| Compound | System | Theory | Remark | +2/0 trap level above the valence band edge of amorphous In2O3 [eV] |
|---|---|---|---|---|
| substitutional Mg on an In site with added H near the amorphous HfO2/amorphous In2O3 interface | at a depth of 3.0 Å in amorphous In2O3 from interface 1 | HISS | one site in one model; its depth differs with its charge; the same calculation in HSE06 missed its lab check | 1.92 |